Computed values

| Compound | Symmetry | Case | Functional | Electron affinity [eV] |
|---|---|---|---|---|
| ordered Mg$_{0.5}$Zn$_{0.5}$S | Pnma | (001)-oriented surface, 13.7 Å film | r²SCAN | 3.09 |
| VAlF$_{5}$ | Immm | (001)-oriented surface, 7.6 Å film | HSE | 3.87 |